silver containing trace thallium at 395 °C under an applied −1.3 GPa was studied in PBEsol energies in the five-frequency model (remark: positive pressure is hydrostatic tension), where its activation energy of the solute's diffusion equals 1.75 eV.
Within PBEsol energies in the five-frequency model, silver containing trace gallium at 415 °C under an applied −1.5 GPa (remark: positive pressure is hydrostatic tension) is found to have an activation energy of the solute's diffusion of 1.70 eV.
copper containing trace antimony at 320 °C under an applied −1.5 GPa was studied in PBEsol energies in the five-frequency model (remark: positive pressure is hydrostatic tension), where its activation energy of the solute's diffusion equals 1.80 eV.